{"compound": "Sr₂ZnNSb", "space_group": "P2₁/m", "system": "cadmium incorporated on the zinc sublattice (CdZn), 1 in 8", "method": "DFT-LDA", "remark": "doubtful: it includes the strain energy of another functional's geometry", "substitutional energy [eV]": 0.58}
{"compound": "WAlO4", "space_group": "Cmmm", "system": "Sb substituting for W, 1 in 4", "method": "r²SCAN", "remark": "doubtful: two programs disagree under PBEsol", "substitutional energy [eV]": 2.09}
{"compound": "FeCo₄Ni₃B₄", "space_group": "Amm2", "system": "manganese incorporated on the cobalt sublattice (MnCo) (next to 4 B, 2 Co and 9 Ni), 1 in 12", "method": "BEEF-vdW", "remark": "doubtful: it includes the strain energy of another functional's geometry", "substitutional energy [eV]": -0.25}
{"compound": "RuFeAl₂", "space_group": "Fm3̄m", "system": "germanium incorporated on the aluminum sublattice (GeAl), 1 in 16", "method": "SevenNet-l3i5 (machine-learned potential)", "substitutional energy [eV]": 0.46}
{"compound": "UCuSb", "space_group": "P6₃/mmc", "system": "yttrium incorporated on the uranium sublattice (YU), 1 in 12", "method": "PET-OMat-S (machine-learned potential)", "substitutional energy [eV]": -0.84}
{"compound": "In₂Ga₅P₇", "space_group": "Cm", "system": "tin incorporated on the indium sublattice (SnIn) (site 2 of 2), 1 in 4", "method": "r²SCAN", "substitutional energy [eV]": 1.65}
{"compound": "Ta₂NbCN₂", "space_group": "P3m1", "system": "oxygen incorporated on the nitrogen sublattice (ON) (next to 6 Ta), 1 in 8", "method": "optB86b-vdW", "remark": "doubtful: it includes the strain energy of another functional's geometry", "substitutional energy [eV]": -1.61}
{"compound": "HgSnBi₂", "space_group": "Fm3̄m", "system": "aluminum incorporated on the tin sublattice (AlSn), 1 in 8", "method": "r2SCAN+SOC", "remark": "doubtful", "substitutional energy [eV]": 0.00}